DFT results

3C-SiC (space group F-43m, cubic), point defect Pd_C, charge +2, no free-carrier scattering, 1e20 defects/cm³
functional: HSE06 (partly with r²SCAN force constants) + T-matrix and Boltzmann transport
remark: the same calculation in r2SCAN missed its lab check on dopants that give free carriers; the defect's scattering is probably a little low; may not be converged in the phonon mesh; from a small supercell, whose images affect the defect strongly
κ_ph at T = 200 K: 246 W/(m·K)
κ_ph at T = 400 K: 168 W/(m·K)
κ_ph at T = 600 K: 126 W/(m·K)

alpha-Al2O3, point defect Sb_Al, charge -2, Sb relaxed off the site, no free-carrier scattering, 1e20 defects/cm³, averaged over directions
functional: HSE06 (partly with r²SCAN force constants) + T-matrix and Boltzmann transport
remark: the same calculation in r2SCAN missed its lab check on dopants that give free carriers; the defect's scattering is probably a little low; may not be converged in the phonon mesh; the change in the bonds probably reaches beyond the atoms calculated
κ_ph at T = 200 K: 33.8 W/(m·K)
κ_ph at T = 400 K: 17.6 W/(m·K)
κ_ph at T = 600 K: 12.7 W/(m·K)